First-principles data

## unsupported (101) nanosheet comprising 4 cationic layers of orthorhombic Pca21-Hf₀.₅Zr₀.₅O₂, polar axis c, Hf and Zr in alternate planes, with 1 × (OH⁻ added on the positive face and H⁺ added on the negative face) per 37 Å² cell
r²SCAN+rVV10 results
remark: not checked against measurements
interlayer spacing between cation layers 1 and 2 (numbered from the positively polarized surface): 1.596 Å
interlayer spacing between cation layers 2 and 3 (numbered from the positively polarized surface): 1.976 Å
interlayer spacing between cation layers 3 and 4 (numbered from the positively polarized surface): 1.563 Å